First-principles data

* surface reaction SiH2I2(ad) → SiH2I(ad) + I(ad) on the Si termination of C54-TiSi2(111) in the presence of 10.3 preadsorbed Cl atoms per nm², slab cell with a surface area of 1.36 nm²: harmonic transition-state theory on rev-vdW-DF2 (remark: this method missed its lab check on clean surfaces' barriers; the surface itself rearranges; the layer rearranges into a lower form than its reference; the layer has a lower arrangement that the search missed; the barrier may be too high, as the path starts above the reactants' lowest state; counts from the reactant's rearranged layer; the top may be too high, as its layer is in a higher form than the reactant's; may include a further rebuilding of the surface; no saddle was found on the path) lg(k_fwd/s⁻¹) at 200 °C -10.5, lg(k_fwd/s⁻¹) at 300 °C -6.2, lg(k_fwd/s⁻¹) at 400 °C -3.2
* non-crystalline In-Zn oxide of metal composition In:Zn = 1:5, O atom (bonded to 4 Zn; 2.92 Å from the defect) at an O vacancy holding one H (charge -1; as H on metal; the missing O was bonded to 1 In and 3 Zn; nearest metals Zn at 1.8 Å, Zn at 2.0 Å, Zn at 2.2 Å, In at 2.7 Å and Zn at 3.0 Å): LAK on r2SCAN geometries (remark: such values missed their lab check; a learned potential made the glass; it may ionize in a larger cell; metals trap two of the electrons, and in HSE06 such forms are almost never as stable as charge +1; includes a lasting rearrangement of the glass) C_Q (e²qQ/h) of ¹⁷O 2.61 MHz
* non-crystalline Ga-Zn oxide of metal composition Ga:Zn = 1:2, O atom (bonded to 2 Ga and 2 Zn at 1.85 to 2.25 Å), pristine, quenched model 6: r2SCAN with semicore states (remark: such values missed their lab check; a learned potential made the glass) C_Q (e²qQ/h) of ¹⁷O -2.59 MHz
* Co (P63/mmc), cleavage through a sheet of interstitial F in the (0001) plane, 4.78 F per nm² or 1 per 4 primitive cells of the plane, neutral cell, cut between atomic planes 1.98 Å apart: r2SCAN+rVV10 on rescaled PBEsol geometries (remark: not checked against measurements) E_seg per F atom (bulk → relaxed cleavage surface, negative values weaken cohesion) -4.83 eV, change in relaxed work of separation ΔW_sep/W_sep,0 relative to the pure crystal -72.2 %, relaxed cleavage energy (sum over both faces) 1.412 J m⁻²
* product complex of the gas-phase protolysis Rh(EtCp)(CO)2 + PH3 → Rh(PH2)(CO)2 + EtCpH, singlet; EtCpH: 1-ethylcyclopentadiene: PBE0-D3(BJ)//ωB97X-D3(BJ) (remark: not checked against measurements) relative enthalpy at 298 K (vs. separated reactants) 28.4 kJ mol⁻¹
* RuSi (#221), vacancy-mediated migration of Mo, occupying the Ru lattice site, associated with a missing Ru atom: optB86b-vdW on r2SCAN geometries (remark: the same calculation in r2SCAN missed its lab check; may not be converged with the cell's size; an upper bound) Ea for diffusion at constant cv 3.47 eV
* zircon (ZrSiO4), C on the Zr site (C_Zr): DD-RSH-CAM (1+/0) CTL above the VBM 2.25 eV, (1+/0) CTL below the CBM 5.75 eV, (0/1−) CTL above the VBM 5.05 eV, (0/1−) CTL below the CBM 2.95 eV, (1−/2−) CTL above the VBM 5.65 eV, (1−/2−) CTL below the CBM 2.35 eV
* sapphire (Al2O3), Re on the Al site (Re_Al), total magnetic moment 2 μB for q = +2 and 3 μB for q = +1: r2SCAN + one-dimensional multiphonon theory with HSE06 coupling (remark: depends on where the coupling is taken; such values missed their lab check badly, and real capture can be far faster) σp (direct multiphonon, 300 K, q = +1) 2.6e-19 cm²